In impurity at the Σ9 (221)[1$\bar{1}$0] symmetric tilt grain boundary in body-centered cubic Mo, segregation site: most compressed Mo, boundary area per solute atom = 0.89 nm² / DFT-r2SCAN (remark: this method missed its lab check) / segregation energy ΔE$_{seg}$ from a bulk Mo substitutional site (negative if bound) -0.28 eV